Sn, (110) surface slab, ~12 Å thick, outermost Sn replaced by Ge
functional: DFT-PBEsol
⟨dNN⟩: 2.866 Å
vertical height h between the lowest and highest atoms: 9.890 Å
distance from a substituent to the closest unsubstituted atom of the slab: 2.778 Å

CdI2-type FeBr₂, ultrathin sheet, 3L
functional: rev-vdW-DF2
⟨dNN⟩: 2.602 Å
vertical height h between the lowest and highest atoms: 15.49 Å
mean spacing of neighbouring layers: 6.237 Å

rhombohedral Cr₂Te₃(11-20) surface (#148), film 10.2 angstroms in thickness
functional: DFT-PBEsol
⟨dNN⟩: 2.632 Å
height difference between the highest and lowest nuclei in the film: 9.038 Å
smallest interatomic separation: 2.587 Å

tetrataenite (NiFe), (101) slab, film 10.3 angstroms in thickness
functional: DFT-PBE
⟨dNN⟩: 2.484 Å
height difference between the highest and lowest nuclei in the film: 8.165 Å
smallest interatomic separation: 2.474 Å

ZrMoCN (P3m1), (11-20) surface, 6.0 Å film
functional: DFT (LDA)
⟨dNN⟩: 2.063 Å
height difference between the highest and lowest nuclei in the film: 4.670 Å
smallest interatomic separation: 1.968 Å

B2 CoAl(110) surface (#221), film 10.1 angstroms in thickness
functional: DFT-PBE
⟨dNN⟩: 2.439 Å
height difference between the highest and lowest nuclei in the film: 8.273 Å
smallest interatomic separation: 2.399 Å

orthorhombic ordered Ta₀.₂₅Nb₀.₇₅Ru(010) surface (#65), film 11.9 angstroms in thickness
functional: DFT-PBEsol
⟨dNN⟩: 2.615 Å
height difference between the highest and lowest nuclei in the film: 11.00 Å
smallest interatomic separation: 2.558 Å

4H-GaSe, ultrathin sheet, 2L
functional: PBE+D3(BJ)
⟨dNN⟩: 2.462 Å
vertical height h between the lowest and highest atoms: 12.76 Å
mean spacing of neighbouring layers: 7.949 Å